Fe-Co-Rh compound Fe5CoRh2 [I4/mmm, no. 139]
functional: HSE06
magnetization M: 2.4 Bohr magnetons per atom

potassium neptunium sulfide (KNp2S6) [Immm, no. 71]
functional: r2SCAN
magnetization M: 0.8 Bohr magnetons per atom